DFT-r2SCAN gives a BeZn₂Se₂Te(11-20) slab (#156) (d_slab = 4.0 Å) a computed band gap of 3.19 eV. AM05 predicts that BaCaZnN₂ (#107) has a computed band gap of 0.68 eV. DFT-HSE06 gives ordered ZrMoSi₀.₇₅Ge₀.₂₅ (#6) a computed band gap of 0.00 eV. DFT-HSE06 gives a Ta₄Pd(010) slab (#69) (d_slab = 9.0 Å) a computed band gap of 0.00 eV.